We ran DFT-r2SCAN on Sr8MgGa2 intermetallic (C2/m) and found that its μ_0M_s is 0.001 T and its Fermi-level spin polarization is -84 %.
We ran r2SCAN+rVV10 on C16H12I2MnN8 (C2/c) and found that its μ_0M_s is 0.12 T.